compound & space group & functional & E_form [eV/atom] \\
\hline
C24H16Cu4N30 & P-1 & r2SCAN+rVV10 & 0.25 \\
B2Be2O6Pb & P-1, no. 2 & DFT (r2SCAN) & -2.48 \\
NbRhZn & Imm2, no. 44 & DFT (r2SCAN) & -0.37 \\
NaAlMo2O8 & P-3m1 & DFT (r2SCAN) & -2.40 \\
Ag2AuV3S6 & P-62m & DFT (r2SCAN) & -0.82 \\
Rh3IrPt2 & P4/mmm & DFT (r2SCAN) & -0.04 \\
Br5ClTiTl2 & I4mm, no. 107 & r2SCAN+rVV10 & -1.29 \\
Br2La4OsPt & P2/m, no. 10 & r2SCAN+rVV10 & -1.25 \\